Simulation summary

scalar-relativistic r2SCAN run on isolated system of one neutral scandium atom and one neutral arsenic atom, lowest electronic state found, unrestricted calculation finished: N_α − N_β at R = 0.6 Å = 2, N_α − N_β at R = 0.7 Å = 2, N_α − N_β at R = 0.8 Å = 2, N_α − N_β at R = 0.9 Å = 2, N_α − N_β at R = 1 Å = 2, N_α − N_β at R = 1.1 Å = 2